[HSE06] Hg₂AlPSe₂ (space group Cc): theoretical direct gap E_g^dir = 1.13 eV, theoretical density = 6.50 g/cm³